Relaxed structures from a DFT study of Bi on Si's site next to interstitial Si in Si (Fd-3m)

They can include metastable forms and reference structures, such as a clean host or a free molecule. Learned potentials proposed many of the starting structures, and made any amorphous part.

A periodic cell (BiSi216, net moment 1 μB), relaxed in HSE06:
217
Lattice="16.3327 0 0 0 0 16.3327 0 -16.3327 0" pbc="T T T"
Si 0.683 -15.654 0.692
Si 6.15 -15.651 0.705
Si 11.554 -15.657 0.693
Si 3.407 -12.927 0.691
Si 8.848 -12.928 0.681
Si 14.29 -12.926 0.69
Si 0.686 -10.191 0.704
Si 6.126 -10.206 0.681
Si 11.568 -10.206 0.681
Si 3.406 -7.482 0.682
Si 8.848 -7.485 0.68
Si 14.289 -7.5 0.699
Si 0.679 -4.774 0.691
Si 6.127 -4.764 0.681
Si 11.567 -4.766 0.681
Si 3.408 -2.045 0.689
Si 8.851 -2.046 0.678
Si 14.29 -2.047 0.681
Si 4.768 -14.295 2.048
Si 10.201 -14.29 2.046
Si 15.65 -14.292 2.046
Si 2.044 -11.568 2.048
Si 7.486 -11.568 2.041
Si 12.926 -11.564 2.042
Si 4.766 -8.846 2.04
Si 10.208 -8.846 2.042
Si 2.044 -6.125 2.045
Si 7.487 -6.126 2.041
Si 12.929 -6.125 2.042
Si 4.766 -3.408 2.045
Si 10.207 -3.408 2.04
Si 15.651 -3.406 2.044
Si 2.044 -0.686 2.049
Si 7.493 -0.687 2.048
Si 12.928 -0.683 2.042
Si 15.649 -8.852 2.055
Si 3.404 -15.656 3.408
Si 8.838 -15.654 3.393
Si 14.287 -15.653 3.404
Si 0.68 -12.93 3.404
Si 6.127 -12.928 3.402
Si 11.567 -12.925 3.397
Si 3.406 -10.207 3.4
Si 8.847 -10.207 3.402
Si 14.288 -10.21 3.405
Si 0.68 -7.49 3.39
Si 6.126 -7.486 3.402
Si 11.568 -7.485 3.403
Si 3.405 -4.764 3.406
Si 8.847 -4.766 3.402
Si 14.288 -4.767 3.402
Si 0.679 -2.046 3.407
Si 6.123 -2.046 3.405
Si 11.564 -2.046 3.398
Si 2.045 -8.838 4.746
Si 15.649 -6.147 4.741
Si 10.182 -0.686 4.737
Si 2.041 -14.291 4.763
Si 7.491 -14.291 4.756
Si 12.923 -14.286 4.754
Si 4.768 -11.565 4.76
Si 10.207 -11.569 4.761
Si 15.649 -11.567 4.758
Si 7.487 -8.846 4.763
Si 12.927 -8.85 4.761
Si 4.764 -6.126 4.764
Si 10.21 -6.123 4.765
Si 2.035 -3.414 4.766
Si 7.485 -3.408 4.762
Si 12.929 -3.401 4.758
Si 4.758 -0.688 4.77
Si 15.642 -0.688 4.762
Si 6.138 -15.657 6.109
Si 0.669 -15.65 6.115
Si 11.514 -15.638 6.069
Si 3.405 -12.925 6.117
Si 8.842 -12.925 6.122
Si 14.286 -12.921 6.115
Si 0.677 -10.185 6.097
Si 6.126 -10.206 6.123
Si 11.566 -10.209 6.121
Si 3.406 -7.493 6.118
Si 8.848 -7.485 6.123
Si 14.287 -7.488 6.117
Si 0.677 -4.806 6.094
Si 6.127 -4.766 6.122
Si 11.569 -4.76 6.124
Si 3.392 -2.052 6.136
Si 8.843 -2.046 6.119
Si 14.271 -2.029 6.126
Si 2.054 -11.522 7.447
Si 15.627 -3.445 7.442
Si 12.869 -0.637 7.424
Si 4.793 -14.282 7.458
Si 10.199 -14.286 7.478
Si 15.663 -14.267 7.467
Si 7.487 -11.564 7.481
Si 12.928 -11.567 7.483
Si 4.772 -8.843 7.482
Si 10.207 -8.85 7.482
Si 15.651 -8.844 7.479
Si 2.045 -6.14 7.471
Si 7.488 -6.125 7.484
Si 12.926 -6.133 7.481
Si 4.766 -3.414 7.488
Si 10.204 -3.401 7.484
Si 2.039 -0.654 7.483
Si 7.487 -0.683 7.483
Si 3.456 -15.657 8.812
Si 8.849 -15.653 8.842
Si 14.22 -15.571 8.775
Si 0.675 -12.856 8.788
Si 6.135 -12.926 8.845
Si 11.56 -12.921 8.841
Si 3.413 -10.197 8.844
Si 8.85 -10.21 8.843
Si 14.286 -10.201 8.841
Si 0.685 -7.49 8.84
Si 6.145 -7.5 8.844
Si 11.562 -7.488 8.842
Si 3.444 -4.823 8.831
Si 8.847 -4.767 8.843
Si 14.289 -4.787 8.844
Si 0.734 -2.141 8.754
Si 6.126 -2.047 8.845
Si 11.572 -2.029 8.826
Si 14.78 -1.396 9.335
Si 2.229 -14.081 10.026
Si 7.491 -14.292 10.205
Si 12.912 -14.267 10.217
Si 10.203 -11.567 10.204
Si 4.803 -11.534 10.204
Si 15.656 -11.546 10.211
Si 7.5 -8.852 10.204
Si 2.049 -8.841 10.205
Si 12.924 -8.844 10.206
Si 4.793 -6.154 10.208
Si 10.187 -6.147 10.204
Si 15.649 -6.145 10.204
Si 2.085 -3.465 10.201
Si 7.49 -3.407 10.206
Si 12.887 -3.445 10.182
Si 4.775 -0.685 10.217
Si 10.207 -0.688 10.197
Si 0.199 -1.645 11.085
Si 6.137 -15.654 11.571
Si 11.561 -15.65 11.557
Bi 0.681 -15.497 11.569
Si 3.464 -12.87 11.589
Si 8.849 -12.93 11.568
Si 14.233 -12.856 11.562
Si 0.684 -10.19 11.571
Si 6.149 -10.191 11.573
Si 11.542 -10.185 11.564
Si 3.413 -7.49 11.571
Si 8.835 -7.49 11.568
Si 14.285 -7.49 11.572
Si 0.682 -4.797 11.569
Si 6.136 -4.774 11.567
Si 11.539 -4.806 11.565
Si 3.422 -2.064 11.567
Si 14.2 -2.14 11.621
Si 8.853 -2.046 11.566
Si 4.783 -14.293 12.936
Si 10.208 -14.291 12.929
Si 7.493 -11.569 12.931
Si 2.043 -11.55 12.93
Si 12.892 -11.522 12.941
Si 4.772 -8.847 12.933
Si 10.192 -8.838 12.933
Si 15.65 -8.841 12.937
Si 2.048 -6.138 12.935
Si 7.49 -6.125 12.931
Si 12.916 -6.14 12.933
Si 4.782 -3.416 12.931
Si 10.211 -3.414 12.923
Si 7.494 -0.686 12.931
Si 12.928 -0.654 12.926
Si 15.646 -3.465 12.972
Si 15.471 -14.081 13.117
Si 2.187 -0.743 13.074
Si 8.853 -15.656 14.291
Si 14.257 -15.657 14.343
Si 6.136 -12.928 14.295
Si 11.562 -12.925 14.292
Si 3.411 -10.204 14.299
Si 8.845 -10.207 14.293
Si 14.29 -10.197 14.301
Si 0.683 -7.49 14.301
Si 6.128 -7.482 14.294
Si 11.564 -7.493 14.293
Si 3.404 -4.764 14.291
Si 8.851 -4.764 14.292
Si 14.277 -4.823 14.331
Si 0.68 -2.064 14.309
Si 11.582 -2.051 14.28
Si 6.134 -2.046 14.295
Si 3.48 -15.639 14.367
Si 0.701 -12.87 14.352
Si 10.216 -0.688 15.646
Si 2.048 -14.293 15.67
Si 7.494 -14.295 15.655
Si 12.903 -14.281 15.68
Si 4.768 -11.573 15.655
Si 10.205 -11.565 15.655
Si 15.649 -11.534 15.69
Si 2.046 -8.847 15.66
Si 7.486 -8.846 15.653
Si 12.927 -8.843 15.66
Si 15.654 -6.153 15.681
Si 4.765 -6.123 15.653
Si 10.209 -6.126 15.652
Si 2.043 -3.416 15.67
Si 7.491 -3.408 15.654
Si 12.933 -3.414 15.653
Si 4.81 -0.689 15.698
Si 15.662 -0.685 15.662

A periodic cell (BiSi216, charge -1), relaxed in HSE06:
217
Lattice="16.3327 0 0 0 0 16.3327 0 -16.3327 0" pbc="T T T"
Si 6.141 -15.651 0.681
Si 0.686 -15.647 0.717
Si 11.53 -15.648 0.73
Si 3.41 -12.923 0.684
Si 8.831 -12.931 0.658
Si 14.29 -12.871 0.749
Si 0.682 -10.192 0.681
Si 6.12 -10.213 0.668
Si 11.556 -10.21 0.672
Si 3.402 -7.502 0.658
Si 8.839 -7.494 0.676
Si 14.284 -7.499 0.699
Si 0.685 -4.803 0.73
Si 6.123 -4.777 0.672
Si 11.558 -4.775 0.706
Si 3.462 -2.044 0.749
Si 8.834 -2.049 0.699
Si 14.291 -2.042 0.713
Si 4.779 -14.285 2.035
Si 2.048 -11.554 2.035
Si 7.487 -11.567 2.029
Si 4.766 -8.846 2.029
Si 10.203 -8.85 2.036
Si 15.655 -8.837 2.044
Si 7.483 -6.13 2.036
Si 7.496 -0.678 2.045
Si 10.172 -14.279 2.051
Si 15.655 -14.273 2.061
Si 12.913 -11.533 2.067
Si 2.054 -6.161 2.051
Si 12.931 -6.129 2.058
Si 4.8 -3.42 2.067
Si 10.204 -3.402 2.058
Si 15.658 -3.41 2.062
Si 2.061 -0.678 2.061
Si 12.923 -0.675 2.062
Si 8.85 -15.651 3.409
Si 3.425 -15.64 3.4
Si 14.293 -15.642 3.408
Si 0.693 -12.908 3.401
Si 6.138 -12.926 3.398
Si 11.546 -12.917 3.393
Si 3.407 -10.195 3.398
Si 8.844 -10.21 3.401
Si 14.286 -10.181 3.387
Si 0.682 -7.483 3.408
Si 6.123 -7.489 3.401
Si 11.563 -7.494 3.401
Si 3.416 -4.787 3.393
Si 8.839 -4.77 3.401
Si 14.29 -4.763 3.42
Si 0.691 -2.04 3.408
Si 6.151 -2.047 3.387
Si 11.571 -2.043 3.42
Si 2.06 -14.273 4.748
Si 12.91 -14.276 4.735
Si 4.777 -11.556 4.748
Si 15.654 -11.525 4.725
Si 12.924 -8.862 4.749
Si 2.057 -3.424 4.735
Si 7.471 -3.409 4.749
Si 4.808 -0.679 4.725
Si 7.506 -14.286 4.756
Si 10.2 -11.567 4.773
Si 2.047 -8.827 4.755
Si 7.488 -8.846 4.762
Si 4.767 -6.133 4.773
Si 10.205 -6.128 4.756
Si 15.66 -6.121 4.769
Si 12.94 -3.393 4.783
Si 10.212 -0.672 4.769
Si 15.664 -0.669 4.758
Si 14.267 -12.871 6.035
Si 3.462 -2.066 6.035
Si 6.164 -15.656 6.095
Si 11.594 -15.652 6.12
Si 0.704 -15.629 6.097
Si 3.421 -12.912 6.105
Si 8.854 -12.936 6.138
Si 0.677 -10.169 6.095
Si 6.129 -10.204 6.126
Si 11.565 -10.206 6.13
Si 3.397 -7.479 6.138
Si 8.848 -7.485 6.126
Si 14.295 -7.523 6.08
Si 6.127 -4.768 6.13
Si 11.564 -4.769 6.11
Si 0.681 -4.739 6.12
Si 8.81 -2.038 6.08
Si 14.312 -2.021 6.128
Si 4.83 -14.269 7.423
Si 15.641 -14.19 7.36
Si 2.064 -11.502 7.422
Si 12.942 -6.175 7.41
Si 10.158 -3.391 7.41
Si 2.142 -0.693 7.361
Si 10.229 -14.301 7.488
Si 7.491 -11.565 7.49
Si 12.933 -11.569 7.477
Si 4.768 -8.841 7.49
Si 10.21 -8.841 7.49
Si 15.651 -8.837 7.487
Si 2.032 -6.104 7.488
Si 7.493 -6.123 7.49
Si 4.764 -3.4 7.477
Si 15.702 -3.33 7.511
Si 7.496 -0.682 7.487
Si 13.004 -0.63 7.511
Si 3.485 -15.654 8.712
Si 0.679 -12.848 8.711
Si 6.133 -12.933 8.844
Si 3.4 -10.2 8.844
Si 8.854 -10.213 8.849
Si 14.295 -10.213 8.845
Si 6.12 -7.479 8.849
Si 11.58 -7.478 8.84
Si 8.855 -4.753 8.84
Si 14.275 -4.814 8.754
Si 11.519 -2.058 8.754
Si 6.12 -2.038 8.845
Si 8.875 -15.668 8.856
Si 14.443 -15.556 8.851
Si 11.602 -12.952 8.854
Si 0.665 -7.458 8.856
Si 3.381 -4.731 8.854
Si 0.775 -1.89 8.852
Si 0.248 -16.084 9.908
Si 1.95 -14.383 9.916
Si 12.625 -3.708 9.977
Si 7.496 -14.303 10.204
Si 12.988 -14.309 10.214
Si 4.674 -11.659 10.201
Si 10.222 -11.584 10.204
Si 15.667 -11.584 10.19
Si 7.436 -8.897 10.203
Si 2.031 -8.837 10.204
Si 12.93 -8.849 10.204
Si 10.163 -6.17 10.211
Si 4.749 -6.11 10.204
Si 15.62 -6.089 10.208
Si 7.485 -3.403 10.204
Si 2.024 -3.345 10.214
Bi 14.421 -1.907 10.152
Si 4.749 -0.666 10.19
Si 10.244 -0.713 10.208
Si 3.25 -13.083 11.511
Si 6.06 -10.273 11.55
Si 6.119 -15.659 11.559
Si 11.629 -15.69 11.564
Si 8.859 -12.945 11.568
Si 14.312 -12.937 11.583
Si 0.674 -10.214 11.559
Si 11.573 -10.214 11.569
Si 3.389 -7.474 11.568
Si 8.798 -7.535 11.558
Si 14.289 -7.484 11.565
Si 6.119 -4.761 11.569
Si 11.488 -4.845 11.627
Si 0.644 -4.705 11.564
Si 3.396 -2.021 11.583
Si 8.85 -2.044 11.565
Si 0.117 -16.216 12.18
Si 14.824 -1.511 12.597
Si 4.716 -14.322 12.903
Si 10.238 -14.314 12.916
Si 2.011 -11.617 12.904
Si 7.471 -11.587 12.912
Si 12.942 -11.57 12.934
Si 4.746 -8.863 12.912
Si 10.197 -8.856 12.923
Si 15.651 -8.847 12.925
Si 2.02 -6.096 12.916
Si 7.477 -6.136 12.923
Si 4.763 -3.392 12.934
Si 7.486 -0.682 12.925
Si 12.936 -6.141 12.951
Si 10.192 -3.397 12.951
Si 15.556 -14.266 13.084
Si 2.067 -0.777 13.084
Si 15.781 -3.495 13.198
Si 12.84 -0.553 13.198
Si 3.408 -15.66 14.335
Si 8.853 -15.654 14.281
Si 0.673 -12.925 14.335
Si 6.093 -12.946 14.258
Si 11.567 -12.926 14.295
Si 3.387 -10.24 14.258
Si 8.828 -10.215 14.276
Si 14.291 -10.202 14.296
Si 0.679 -7.48 14.281
Si 6.118 -7.505 14.276
Si 11.559 -7.497 14.296
Si 3.407 -4.766 14.295
Si 8.836 -4.774 14.296
Si 6.131 -2.042 14.296
Si 14.269 -4.809 14.374
Si 11.525 -2.064 14.374
Si 14.201 -15.529 14.522
Si 0.805 -2.132 14.522
Si 7.473 -14.294 15.624
Si 4.759 -11.575 15.635
Si 10.193 -11.567 15.635
Si 2.039 -8.86 15.624
Si 7.48 -8.853 15.642
Si 4.766 -6.14 15.635
Si 2.041 -14.292 15.68
Si 15.644 -11.552 15.675
Si 12.924 -8.85 15.658
Si 15.655 -6.159 15.689
Si 10.204 -6.129 15.657
Si 7.483 -3.409 15.658
Si 12.923 -3.41 15.701
Si 4.781 -0.689 15.675
Si 10.175 -0.678 15.689
Si 15.656 -0.677 15.702
Si 12.859 -14.19 15.807
Si 2.143 -3.474 15.807
